Calculated properties

rhombohedral CsTl2AcBr6 [R3] by r²SCAN+rVV10 -> electron effective mass m* 1.40 mₑ
monoclinic Ag2BiScS4 [P2/m] by r²SCAN -> electron effective mass m* 0.29 mₑ
RbMnScTe3 [Cmcm] by r²SCAN+rVV10 -> electron effective mass m* 1.50 mₑ
orthorhombic HfNAt [Pmmn] by r²SCAN+rVV10 -> electron effective mass m* 0.43 mₑ
Ba2GdNbO6 double perovskite [I4/m] by r²SCAN -> electron effective mass m* 0.74 mₑ
triclinic AgHg(BF4)F2 [P1] by r²SCAN+rVV10 -> electron effective mass m* 0.78 mₑ
Na4Pm3PuS8 [R-3m] by r²SCAN -> electron effective mass m* 8.10 mₑ
trigonal SrPtPoO6 [P312] by r²SCAN -> electron effective mass m* 1.20 mₑ
W3MoS8 [P-6m2] by r²SCAN+rVV10 -> electron effective mass m* 0.72 mₑ
monoclinic CsTbGeS4 [P21] by r²SCAN+rVV10 -> electron effective mass m* 1.20 mₑ
cubic CsPaPo3 [Pm-3m] by r²SCAN+rVV10 -> electron effective mass m* 12.00 mₑ
WMo2S6 [P-6m2] by r²SCAN+rVV10 -> electron effective mass m* 0.72 mₑ